{"formula": "I in place of one Si atom in the top plane of the Si-terminated tetragonal MoSi2(112) surface", "case": "I relaxes off the site", "xc": "r2SCAN+rVV10 on rescaled rev-vdW-DF2 geometries", "remark": "the same calculation in rev-vdW-DF2 missed its lab check on pure metals", "substitution energy of I for Si (I referenced to gas-phase HI minus ½ H₂, Si to solid Si) [eV]": -0.57, "E_seg (vs. equivalent site 4.4 Å deep, negative when this site is preferred) [eV]": -4.71}